Relaxed structures from a DFT study of the gas-phase reaction WF6 + Si(OH)(OSiH3)3 → W(OH)F5 + SiF(OSiH3)3; second reactant: a molecular model of a lone silanol, surface modeled: silica

They can include metastable forms and fragments. Learned potentials proposed many of the starting structures.

The products' complex (6 F, 10 H, 4 O, 4 Si and 1 W atoms, singlet), relaxed in ωB97X-D3(BJ):
25
pbc="F F F"
W -2.339 0.726 -1.394
F -3.227 1.716 -0.111
F -0.686 1.333 -0.758
F -2.314 2.264 -2.437
F 2.327 -2.128 0.937
F -3.966 0.18 -2.052
F -1.51 -0.119 -2.822
O -2.13 -0.706 -0.306
H -1.415 -1.05 0.293
Si 1.309 -1.026 0.418
O 0.978 -1.257 -1.129
Si 1.578 -0.792 -2.604
H 0.931 -1.629 -3.636
H 3.046 -1.022 -2.604
H 1.301 0.645 -2.823
O -0.09 -1.249 1.253
Si -0.342 -1.273 2.907
H 0.816 -0.623 3.563
H -0.47 -2.68 3.349
H -1.593 -0.525 3.161
O 1.942 0.413 0.733
Si 1.544 1.885 1.367
H 1.571 2.906 0.299
H 2.544 2.208 2.412
H 0.196 1.801 1.983
